Calculations on Ag8SbAsP [C2] with HSEsol+SOC (remark: doubtful: it includes the strain energy of another functional's geometry) yield an alloy formation enthalpy from the C2/m parent compounds Ag8SbP2 and Ag8SbAs2 of 2.760 meV per atom.